First-principles data

With hybrid DFT (HSE06), we obtain for Hf on Zr's site next to Nb on Zr's site in monoclinic ZrO2 in P21/c (charge -1, spin 1, about C1 symmetry, nucleus: O with 3 Zr at 2.15 to 2.23 Å and 1 Nb at 2.28 Å, 2.28 Å from the atom with the most spin) a principal ¹⁷O hyperfine value (smallest in size) of 0.24 MHz, a principal ¹⁷O hyperfine value (middle in size) of -1.82 MHz, a principal ¹⁷O hyperfine value (largest in size) of 3.62 MHz and a core-polarization part of the isotropic ¹⁷O hyperfine coupling of 0.80 MHz.

Calculations on Fe on Ga's site next to Zn on Ga's site in beta-Ga2O3 in C2/m (charge +2, spin 3, on the Ga site with 4 O at a mean 1.84 Å and the Ga site with 6 O at a mean 2.00 Å, about C1 symmetry, nucleus: O with 3 Ga at 1.87 to 2.04 Å, 5.77 Å from the atom with the most spin) with hybrid DFT (HSE06) (remark: the ground state is unsure) yield a principal ¹⁷O hyperfine value (smallest in size) of -2.71 MHz, a principal ¹⁷O hyperfine value (middle in size) of -2.75 MHz, a principal ¹⁷O hyperfine value (largest in size) of -27.4 MHz and a core-polarization part of the isotropic ¹⁷O hyperfine coupling of 7.00 MHz.

Calculations on the (V_O–Zn_Al) defect complex in α-Al2O3 (charge 0, spin 1/2, about C1 symmetry, nucleus: O with 3 Al at 1.80 to 1.94 Å and 1 Zn at 2.17 Å, 2.17 Å from the atom with the most spin) with hybrid DFT (HSE06) yield a principal ¹⁷O hyperfine value (smallest in size) of -18.4 MHz, a principal ¹⁷O hyperfine value (middle in size) of -18.4 MHz, a principal ¹⁷O hyperfine value (largest in size) of -33.8 MHz and a core-polarization part of the isotropic ¹⁷O hyperfine coupling of 3.76 MHz.

With hybrid DFT (HSE06), we obtain for vanadium incorporated on the Hf sublattice in m-HfO2 (charge 0, spin 1/2, about C1 symmetry, nucleus: O with 1 V at 1.84 Å and 2 Hf at 2.14 to 2.18 Å, 1.84 Å from the atom with the most spin) a principal ¹⁷O hyperfine value (smallest in size) of -4.95 MHz, a principal ¹⁷O hyperfine value (middle in size) of 9.32 MHz, a principal ¹⁷O hyperfine value (largest in size) of 18.1 MHz and a core-polarization part of the isotropic ¹⁷O hyperfine coupling of -3.34 MHz.

Calculations on Al on Ge's site next to Si on Ge's site in α-quartz GeO2 in P3121 (charge +1, spin 1, about C1 symmetry, nucleus: O with 1 Al at 1.68 Å and 1 Ge at 1.73 Å, 2.95 Å from the atom with the most spin) with hybrid DFT (HSE06) yield a principal ¹⁷O hyperfine value (smallest in size) of 1.89 MHz, a principal ¹⁷O hyperfine value (middle in size) of -3.49 MHz, a principal ¹⁷O hyperfine value (largest in size) of -18.9 MHz and a core-polarization part of the isotropic ¹⁷O hyperfine coupling of 7.31 MHz.